{"formula": "ordered In0.3Ga0.5Al0.2P0.6As0.4", "sg": "C2", "xc": "PET-OMAD-S (machine-learned potential)", "longitudinal speed of sound in a polycrystal [km/s]": 5.058, "transverse speed of sound in a polycrystal [km/s]": 2.792, "elastic Debye temperature [K]": 327.1}
{"formula": "TaNb2MoGe8", "sg": "Pm", "case": "neutral Ta self-interstitial, 24-atom cell", "xc": "r²SCAN", "largest shift of a host atom [Å]": 0.380}
{"formula": "Ru2NiAgAl6", "sg": "C2", "case": "Si substitutional on Al (site 4 of 6), 1 in 18", "xc": "r²SCAN", "lattice constant a [Å]": 4.422, "lattice constant b [Å]": 14.10, "lattice constant c [Å]": 4.417, "mean distance from the doped site to its 14 nearest neighbours [Å]": 2.785, "change in volume per atom [%]": -0.456}
{"formula": "RaCoO6At", "sg": "P312", "case": "neutral Cu in an interstitial position, 27-atom cell, from the pure elements", "xc": "HSE", "remark": "doubtful: it includes the strain energy of another functional's geometry", "defect formation energy [eV]": 2.11}